Computed values

Sn2SiGe3 in Cm, (010) surface, 8.4 Å film, hydrogen-capped by PBE+D3(BJ) => electron affinity 3.53 eV
rhombohedral Ge$_{2}$SiSn in #160 by GGA-PBEsol => DOS within ~0.2 eV of E$_{F}$ 0.055 states/eV per atom